Calculated properties

P(Sb) in stibnite (Sb2S3) (on the 4c site with 6 S neighbours at a mean 2.84 Å) was studied in r2SCAN+rVV10, where its phosphorus Bader net charge at a total defect charge of +2 equals 1.55 e, its phosphorus Bader net charge at a total defect charge of 0 equals 0.89 e and its phosphorus Bader net charge at a total defect charge of -2 equals 0.46 e.

Within binary-encounter-Bethe (BEB) theory on G0W0 levels//ωB97X-D3(BJ), gaseous SnH2Et2 (name: diethyldihydridotin) (remark: this method missed its lab check) is found to have a peak electron-impact total ionization cross section (TICS) of 17.4 Å².